alpha-SrGeO3, point defect C_i by r²SCAN, against HSE06's band edges → defect donor level below the conduction band edge 2.89 eV, acceptor level position above E_v 4.43 eV, depth of the defect's deepest level from the nearer band edge 2.40 eV
Mg2Al2S5 in P-3m1 by r²SCAN+rVV10 → heat of formation -1.45 eV per atom